Computed values

Zn2HgMgSe4 (space group I-42m), I_Se center, 1-in-16 replacement by N12 (remark: doubtful: it includes the strain energy of another functional's geometry) -> ΔE_sub 1.33 eV
W2Cr3 (space group C2/m) by MACE-MPA-0 (machine-learned potential) -> cell volume per atom 13.7 A^3/atom
MnK2Cl4Br2 (space group I4/mmm) by HISS -> effective mass of electrons 0.62 m₀
TiCu2Al (space group P4mm), neutral Ti vacancy (site 3 of 3), 48-atom cell, from the pure elements by LDA (remark: doubtful: it includes the strain energy of another functional's geometry) -> formation energy 3.26 eV
Hg3BeTe4 (space group I-42m), (100) facet, 15.7 Å thick film by PBEsol (remark: doubtful: the cells may differ in a second way, such as a distortion that only some of them made, so their differences needn't come from the stated change) -> E_vac − E_CBM 4.31 eV
NiPt7 (space group Fm-3m) by PBEsol+DMFT -> maximum dynamically screened moment of a d shell in the paramagnetic state 0.796 μ_B, largest equal-time local magnetic moment of any d shell 1.054 μ_B
Cu2InAlO4 (space group Pmma), neutral In vacancy, 32-atom cell by mBEEF -> computed largest eigenvalue gap in the neighborhood of the Fermi level 0.664 eV, computed highest occupied to lowest unoccupied eigenvalue gap 0.000 eV
MnPt2Al4 (space group R-3m), (0001) surface, 13.5 Å film by r²SCAN -> density of states N(E) averaged over approximately EF ± 0.2 eV 0.268 states/eV per atom, electron spin polarization in an energy window around EF 39.15 %, maximum spin magnetic moment on a single atom 3.638 μ_B